First-principles data

* orthorhombic Y3CoO6 (No. 36): r2SCAN+U bulk modulus B 142 GPa
* CaZnF4 (I41/amd): r²SCAN bulk modulus B 73 GPa
* tetragonal La2Ni3RuSn4 (No. 115): r²SCAN bulk modulus B 107 GPa
* tetragonal Y2Zn (No. 139): r²SCAN bulk modulus B 53 GPa
* Y5Ir (C2/m): r²SCAN bulk modulus B 49 GPa
* Pd3Zn4 (Immm): r²SCAN bulk modulus B 150 GPa
* hexagonal ScMgIn (No. 194): r²SCAN bulk modulus B 62 GPa
* tetragonal Ca3Ag2 (No. 127): r²SCAN bulk modulus B 34 GPa